compound, symmetry, case, functional, remark, result
RbCd5, P6/mmm, on the lattice of RbAu5, AM05, -, density of states within about 0.2 eV of the Fermi level 0.442 states/eV per atom
Ca3PbF8, Pm-3m, -, HSE06, doubtful: it includes the strain energy of another functional's geometry, energy of mixing from CaF2 and PbF2 in the Fm-3m structure 18.61 meV/atom
ordered Ga0.75Al0.25N, R3m, under uniaxial strain of -1.6% in the [11-20] direction, HSE06, without LO-TO splitting, top optical phonon 800 cm-1
HgZn5S4Te2, R3, under +4.5% shear between [11-20] and [0001], Stillinger-Weber (force field), -, lowest optical phonon at the zone centre (negative if imaginary) 70.90 cm⁻¹